{"compound": "orthorhombic Ca2Ga2O5", "space_group": "#46", "method": "GGA-PBEsol", "conduction-band effective mass [m_e]": 0.31}
{"compound": "monoclinic AlBi2O6Sc", "space_group": "#14", "method": "r²SCAN", "remark": "doubtful", "conduction-band effective mass [m_e]": 0.59}